First-principles data

Crystal; Symmetry; Case; Functional; Remark; Result
monoclinic KNa2POS3; Cm; -; DFT-LDA; -; electron effective mass m* 1.11 mₑ
cubic Ag3AuIn8; Pm-3m; -; PET-OMAD-S (machine-learned potential); -; "polycrystalline shear modulus in the Voigt-Reuss-Hill approximation 11.78 GPa; E_VRH 33.15 GPa; Γ-point frequency of the computational cell's topmost phonon branch 150.5 1/cm; AuIn2–AgIn2 mixing energy (Fm-3m endmembers as reference) 1.238 meV per atom; Voigt-Reuss-Hill Poisson ratio ν_VRH 0.407; longitudinal acoustic velocity (polycrystalline average) 2.972 km s⁻¹"
MgAg3; I4/mmm; -; r²SCAN; -; "basal-plane resistivity scaling figure of merit (ρ0λ) 8.985 10⁻¹⁶ Ω m²; ρλ along the c-axis 8.473 10⁻¹⁶ Ω m²"
tetragonal Cs2CaMgSb2; P-4m2; -; HSE; -; calculated band gap Eg 1.76 eV
cubic HfNiRhIn; F-43m; with the lattice vectors of HfRuRhIn; GGA-PBEsol; -; magnetization M 0.00 μ_B/atom
monoclinic Sr2LaYAg2Se6; Cm; -; SevenNet-l3i5 (machine-learned potential); -; "polycrystalline shear modulus in the Voigt-Reuss-Hill approximation 20.01 GPa; E_VRH 52.62 GPa; Voigt-Reuss-Hill Poisson ratio ν_VRH 0.315; longitudinal acoustic velocity (polycrystalline average) 3.671 km s⁻¹; speed of sound (shear waves, polycrystal) 1.908 km s⁻¹; Debye temperature derived from elastic moduli 210.6 K"
tetragonal Mg6LaTi; P4/mmm; -; PET-OMat-S (machine-learned potential); not the ground state; "polycrystalline shear modulus in the Voigt-Reuss-Hill approximation 26.38 GPa; E_VRH 65.79 GPa; elastic constant C11 93.06 GPa; elastic constant C12 4.47 GPa; elastic constant C13 32.98 GPa; elastic constant C33 62.82 GPa"
tetragonal La2RuPd; P4/mmm; -; GGA-PBEsol; doubtful; mean magnitude of the group velocity on the Fermi surface 3.933 10⁵ m/s